First-principles data

MgZr3 (I4/mmm)
functional: HISS
N(E) within ~0.2 eV of E_F: 0.637 states/eV per atom
⟨v_F⟩: 2.935 10⁵ m/s

Nb3Pd2 (I4/mmm, No. 139), (001) in-plane biaxial strain of -1.5%
functional: r2SCAN
N(E) within ~0.2 eV of E_F: 0.687 states/eV per atom
elastic strain energy: 8.754 meV atom⁻¹
average in-plane normal stress (+ tensile, − compressive): -5.973 GPa

Ca2O2BrCl2 (C2/m, No. 12)
functional: LDA
N(E) within ~0.4 eV of E_F: 0.320 states/eV per atom
highest zone-center phonon frequency of the computed cell: 1056 1/cm

TaNb2Au6 (R-3m, No. 166)
functional: LAK
remark: doubtful: it includes the strain energy of another functional's geometry
formation energy per atom: 0.0 eV atom⁻¹